First-principles data

crystal, symmetry, case, functional, remark, result
2H-AlN, -, "oxygen incorporated on the nitrogen sublattice next to a nitrogen vacancy, charge -1, Cs symmetry, atom: the defect's O, with 3 Al as neighbours", HSE06 at r2SCAN's lattice, -, largest wavenumber from the one-atom partial Hessian (rest of the lattice frozen) 604 1/cm
the third transition state in the aqueous cleavage of the Si-Si bond of Si(SiH3)3-SiH3 (a cluster model of silicon) by water (helped by NH3), -, "3 further explicit waters, etchant at 1 mol/L, associative path; at this point: H transfer", B3LYP-D4/C-PCM, -, internuclear distance of the scissile Si–Si bond to the leaving group 4.083 Å; imaginary-mode frequency νi (magnitude) 515 1/cm
beta-Ga2O3, "C2/m, no. 12", "hafnium incorporated on the gallium sublattice next to a gallium vacancy, on the Ga site with 4 O neighbours at a mean 1.84 Å and the Ga site with 4 O neighbours at a mean 1.84 Å, net spin 2 μB at charge +2 and 1 μB at charge +1", DFT (r2SCAN), the spin is unsure; one charge is never the lowest (negative U); the pair isn't bound at some charges; one vibration describes it poorly; from an extrapolated curve; such values missed their lab check, "Huang–Rhys factor on the q = +2 potential energy surface, starting from the q = +1 structure 45"
Ir(111) (clean), -, "band of the rock of CH3 bonded to Si (the 3rd highest in wavenumber of 3 such; one mode per cell) at the reacting site after the step SiMe3* → SiMe2* + Me* (earlier: SiMe3(NMe2) dissociates at its bond to NMe2), 1.0 nm² cell", DFT (PBEsol), not checked against measurements; the product may have lower forms, "infrared intensity I⊥ (per cell, field perpendicular to the surface plane) 0.1 km/mol"
the reaction COOH* → CO* + OH* on Si/Ti-terminated C54-TiSi2(131) (axes a < b < c), -, -, harmonic transition-state theory on optB88-vdW//rev-vdW-DF2, the same calculation in rev-vdW-DF2 missed its lab check on barriers, "log10 of the forward rate coefficient in s⁻¹ at 200 °C 9.5; log10 of the forward rate coefficient in s⁻¹ at 300 °C 10.3; log10 of the forward rate coefficient in s⁻¹ at 400 °C 10.8; log₁₀(k_−1/s⁻¹), reverse step, per site with θ = 1 for each reacting adsorbate, T = 300 °C -3.6"
"silanol-terminated SiO2 (α-cristobalite, (101) face) with 4.9 single ≡Si–OH sites per nm²", -, "surface O atom (bonded to Si, and to Sb of the adsorbate; 0.4 Å below the adsorbate-free surface's top heavy atom) beside the adsorbed product of the step O-Sb(NMe2)2* + H2S → O-Sb(NMe2)(SH)* + HNMe2 (earlier: Sb(NMe2)3 binds at O-H and loses NMe2 as HNMe2), coverage 0.61 per nm²", HSE06 ΔSCF on r2SCAN+rVV10 geometries, "its lab check passed, but had no case like this; the product may have lower forms; less sure, as electrons probably drifted into a level that the hole pulls down", "O 1s BE (vs. E_vac of the adsorbate-free surface, one-point calibration to experiment) 536.80 eV; EB(O 1s) − EB(substrate O 1s) -1.15 eV"
ZnS in the cubic F-43m structure with 6.25% of the S atoms replaced by I (1.6×10²¹ cm⁻³), -, "periodic array of neutral dopants, at the undoped r2SCAN lattice, no spin-orbit coupling", LAK on r2SCAN geometries, the same calculation in HSE06 missed its lab check, band-filling shift of the absorption edge for as many electrons in the rigid bands of the dopant-free host 1.226 eV; optical effective mass for the same electron doping modeled by a rigid Fermi-level shift in the undoped host 0.516 m_0; unscreened plasma energy of the undoped host in the rigid-band approximation at the same electron concentration 2.07 eV
isolated Pt adatom at the A-type step (square microfacet) of Os(0001), -, -, transition-state theory on RPBE with r2SCAN+rVV10's prefactor, the same calculation in r2SCAN+rVV10 missed its lab check on barriers, step-edge diffusion hop rate per path along the lower side of the step at 25 °C 0.011 s⁻¹; step-edge diffusion hop rate per path along the lower side of the step at 100 °C 9.3 s⁻¹; step-edge diffusion hop rate per path along the lower side of the step at 250 °C 21000 s⁻¹; step-edge diffusion hop rate per path along the lower side of the step at 400 °C 1.5e+06 s⁻¹
Ge impurity at the (10-12) symmetric tilt boundary with [1-210] tilt axis in hexagonal close-packed Ru, -, "substituting for Ru 2.9 Å from the boundary plane, one solute atom per 0.69 nm²", DFT (r2SCAN), this method missed its lab check, impurity segregation energy with respect to the substitutional position in bulk Ru (negative = attractive) -0.30 eV
amorphous indium zinc oxide with an atomic In:Zn ratio of 5:1, -, "O atom (bonded to 2 In and 2 Zn; 1.84 Å from the defect) at an O vacancy holding two H (charge +2; as one H on metal and a hydroxyl; the missing O was bonded to 2 In and 1 Zn; nearest metals Zn at 1.8 Å, In at 2.2 Å, In at 2.5 Å, In at 3.4 Å and In at 3.4 Å)", DFT (r2SCAN), such values missed their lab check; a learned potential made the glass, ¹⁷O C_Q 3.19 MHz; ηQ 0.26
gas-phase ion-pair formation e⁻ + PdCpH → PdCp⁺ + H⁻ + e⁻, -, -, CCSD(T)//ωB97X-D3(BJ), not checked against measurements, thermochemical threshold Eth(0 K) 8.79 eV
gaseous CrCp(NH2)⁺, -, "quartet, cation of: amido(cyclopentadienyl)chromium", ωB97X-D3(BJ), -, net Hirshfeld charge on the Cr atom 0.74 e; Hirshfeld charge of the cyclopentadienyl ligand 0.30 e; Hirshfeld charge on the NH2 ligand -0.04 e; Hirshfeld spin population ρ_spin(Cr) 3.06; Hirshfeld spin population of the cyclopentadienyl (Cp) group 0.00; Hirshfeld ρ_spin(NH2) -0.06